First-principles data

- C12H32CaO19 (C2): r2SCAN+rVV10 VB1–VB2 splitting 0.01 eV
- CeTe2 (P4/nmm, No. 129): r2SCAN+rVV10 Te 5p-band center vs. E_F (occupied states) -3.06 eV
- LiV2O5 (Pmn21): r2SCAN+U electric field gradient V_zz at Li -0.076 ×10²¹ V/m², lithium electric field gradient (EFG) asymmetry parameter 0.39, abs(C_Q) for Li 0.074 MHz, maximum lithium nuclear quadrupole resonance (NQR) frequency 0.038 MHz
- PtTe5 (P2/m, No. 10): r2SCAN+rVV10 N(E_F) with SOC 0.26 per eV per atom
- Ti3AuN (Cmcm, No. 63): r2SCAN ρλ product along the least favorable axis 29.9 ×10⁻¹⁶ Ω m²
- Rb2K2RuO4 (C2/m, No. 12): r2SCAN O 2p electron count per atom (filled states) 5.0, normalized first moment of the occupied O 2p projected density of states about the VBM -2.55 eV
- LaRh3Pt2 (P6/mmm, No. 191): r2SCAN Pt 5d electron count per atom (filled states) 8.8, Pt 5d-band center vs. E_F (occupied states) -3.31 eV
- Cd4Te3Se (P-43m, No. 215): r2SCAN+rVV10 Cd 4d electron count per atom (filled states) 10, normalized first moment of the occupied Cd 4d projected density of states about the VBM -8.24 eV, Te 5s electron count per atom (filled states) 1.9, normalized first moment of the occupied Te 5s projected density of states about the VBM -10.72 eV, Te 5p electron count per atom (filled states) 5.1, normalized first moment of the occupied Te 5p projected density of states about the VBM -1.91 eV
- NbI5 (P-1, No. 2): r2SCAN+rVV10 shortest Nb–I distance 2.65 Å
- BiMnSe2 (R-3m): r2SCAN+rVV10 Bi 6s electron count per atom (filled states) 2.0, Bi 6s-band center vs. E_F (occupied states) -10.82 eV, Bi 6p electron count per atom (filled states) 2.8, Bi 6p-band center vs. E_F (occupied states) -2.78 eV, Mn 3d electron count per atom (filled states) 5.3, Mn 3d-band center vs. E_F (occupied states) -3.64 eV
- Mg2In7 (P-31m, No. 162): r2SCAN plasma frequency ω_p 7.57 eV, RMS Fermi velocity 12.0 ×10⁵ m/s, bulk resistivity × electron mean free path 10.8 ×10⁻¹⁶ Ω m², min. plasma freq. 6.88 eV, maximum Drude plasma frequency 7.90 eV, product of bulk resistivity and mean free path (ρ_0λ) along the optimal axis 10.2 ×10⁻¹⁶ Ω m²
- MnCN2 (R-3m, No. 166): r2SCAN effective mass of electrons in the (001) plane 1.3 mₑ, effective mass of electrons along the crystallographic c axis 2.2 mₑ
- La2Rh4Ga3Sn (P-4m2, No. 115): r2SCAN ρλ product along the least favorable axis 37.3 ×10⁻¹⁶ Ω m²
- ZrCoGe3 (Pbcm, No. 57): r2SCAN Zr 4d partial density of states at the Fermi level per eV per Zr atom 0.58, Co 3d partial density of states at the Fermi level per eV per Co atom 0.79, Ge 4s partial density of states at the Fermi level per eV per Ge atom 0.025, Ge 4p partial density of states at the Fermi level per eV per Ge atom 0.21
- LiPbCrCl6 (P-31c, No. 163): r2SCAN+U DOS effective mass m_d* of the conduction band 4.3 mₑ, N_C (300 K) 2.2e+20 cm^-3, energy difference from the first conduction band to the next with the same spin 0.01 eV, effective hole mass 0.91 mₑ, hole DOS effective mass 0.82 mₑ, effective density of states for holes at T = 300 K 1.9e+19 cm^-3
- Bi2W3O10(TeO3)2 (C2/c, No. 15): r2SCAN mean Bader charge on bismuth atoms 2.12 e, mean Bader charge on tungsten atoms 3.12 e, mean Bader charge on tellurium atoms 2.44 e, mean Bader charge on oxygen atoms -1.15 e